amorphous Si₃N₄ slab bearing 4.3 NH₂ and 4.3 NH per square nanometer of surface, band of the Si-N stretch of NH bonded to Hf and Si (mixed with the bend of NH bonded to Hf and Si; one mode per cell) at the reacting site after the step N-H* + HfCl4 → N-HfCl3* + HCl, 1.2 nm² cell by DFT (PBEsol) (remark: not checked against measurements; one small patch, and a learned potential made the glass; the product may have lower forms) => IR intensity per cell with the field normal to the surface 8.0 km/mol
α-cristobalite SiO₂(101) surface with 4.9 single silanol groups per nm², band of the bend of OH bonded to Si (mixed with the Si-O stretch of OH bonded to Si; motion of the slab's own bonds; 2 modes per cell) at the reacting site before the step O-H* + SiMe3Cl → O-SiMe2Cl* + CH4, 1.6 nm² cell by DFT (PBEsol) (remark: not checked against measurements; rough, from few k-points) => IIR per cell (in-plane, x + y) 210 km/mol
clean Si(111)-2×2 with adatoms, band of the bend of SiH bonded to two Cl and Si (the lower in wavenumber of 2 such; one mode per cell) at the reacting site after the step SiH2Cl2(g) → SiHCl2* + H* (at an adatom and the nearest rest atom (bare Si and bare Si)), 1.5 nm² cell by r2SCAN+rVV10 (remark: not checked against measurements; the product may have lower forms) => IR intensity per cell with the field normal to the surface 110 km/mol
clean (111) surface of iridium, band of the skeletal bend at N bonded to two C, Ir and Ti (mixed with the symmetric Ti-N stretch of N bonded to two C, Ir and Ti; rock of CH3 bonded to N; the higher in wavenumber of 2 such; one mode per cell) at the reacting site after the step Ti(NMe2)4 → Ti(NMe2)3* + NMe2*, 1.0 nm² cell by rev-vdW-DF2 (remark: not checked against measurements; the product may have lower forms) => IR intensity per cell with the field normal to the surface 4.0 km/mol